Simulation summary

BaTeSe3 (space group P21/m) by r2SCAN+rVV10 shifted to the HSE06 gap → long-wavelength index of refraction 2.78, electronic contribution to the dielectric constant 7.72, optical constant n at 589 nm 3.46, long-wavelength birefringence 0.568, birefringence at a wavelength of 589 nm 1.256, absorption threshold for vertical transitions at α = 1 μm⁻¹ 1.94 eV